HSE06 gives Ca6N3HCl2 (P-3m1) a calculated E_g of 3.3 eV.
HSE06 predicts that Ge3TeSe2 (P3m1) has a calculated E_g of 0.7 eV.